First-principles data

Pnma ZrPtGe(001)/P63mc AlN(10-10) / r²SCAN+rVV10 with HSE06 band edges (remark: this method failed a lab check: a barrier's change between two metals on one substrate) / electron barrier 3.02 eV / hole barrier 2.62 eV